## TlGeAsO6 (P321)
r2SCAN+rVV10 results
net spin moment: 0.00 Bohr magnetons per atom

## monoclinic NaPt₂Au₃O₆ (#12)
HSEsol results
net spin moment: 0.00 Bohr magnetons per atom

## Bi10MnTe7 (P-3m1)
r2SCAN+U+rVV10 results
net spin moment: 0.00 Bohr magnetons per atom

## Ti9O17 (C2/m)
r²SCAN results
remark: the magnetic order is undecided
net spin moment: 0.01 Bohr magnetons per atom

## CdBe3Se4 (I-42m)
r2SCAN+rVV10 results
net spin moment: 0.00 Bohr magnetons per atom

## cubic Li₄Sn (#198)
r2SCAN+rVV10 results
net spin moment: 0.00 Bohr magnetons per atom

## orthorhombic Bi(TeO₃)I (#62)
r2SCAN+D4 results
net spin moment: 0.00 Bohr magnetons per atom

## rhombohedral ordered Y₂Te₁.₅S₁.₅ (#160)
HSE06+D3 results
net spin moment: 0.00 Bohr magnetons per atom

## Li4TaN3 (Ibca)
r²SCAN results
net spin moment: 0.00 Bohr magnetons per atom

## NaGe2N3 (Cmc21)
r²SCAN results
net spin moment: 0.00 Bohr magnetons per atom

## orthorhombic CuSO₄ (copper sulfate) (#62)
r2SCAN+rVV10 results
net spin moment: 0.00 Bohr magnetons per atom

## hexagonal Ac₂CoSi (#194)
r2SCAN+rVV10 results
remark: the magnetic order is undecided
net spin moment: 0.05 Bohr magnetons per atom

## rhombohedral Sr₂BeSi (#160)
r²SCAN results
net spin moment: 0.02 Bohr magnetons per atom

## rhombohedral ordered BaSr₀.₅Ca₀.₅ZrNbO₆ (#148)
r²SCAN results
net spin moment: 0.00 Bohr magnetons per atom

## tetragonal Cu₄Te₂SI (#121)
r²SCAN results
net spin moment: 0.00 Bohr magnetons per atom

## tetragonal Mg₃Pt₁₇Ga₄ (#89)
r²SCAN results
net spin moment: 0.00 Bohr magnetons per atom

## tetragonal YHf₂Ir₂ (#139)
r²SCAN results
net spin moment: 0.00 Bohr magnetons per atom

## triclinic TiTa₆V₁₂WS₃₈ (#1)
r²SCAN results
remark: the magnetic order is undecided
net spin moment: 0.24 Bohr magnetons per atom

## AuGe7V16O48 (P1)
r2SCAN+U results
remark: the magnetic order is undecided
net spin moment: 0.21 Bohr magnetons per atom

## monoclinic NiFe₂(PO₄)₂ (#14)
r2SCAN+U results
remark: the magnetic order is undecided
net spin moment: 0.15 Bohr magnetons per atom

## tetragonal Ni₅B₃ (#140)
r²SCAN results
net spin moment: 0.00 Bohr magnetons per atom

## cubic ordered NiGa₀.₇₅Al₀.₂₅ (#229)
GGA-PBEsol results
net spin moment: 0.00 Bohr magnetons per atom

## trigonal PbMgIn₄Te₄I₄ (#156)
r2SCAN+rVV10 results
net spin moment: 0.00 Bohr magnetons per atom

## monoclinic GdSiS₃ (#14)
r²SCAN results
remark: the magnetic order is undecided
net spin moment: 0.00 Bohr magnetons per atom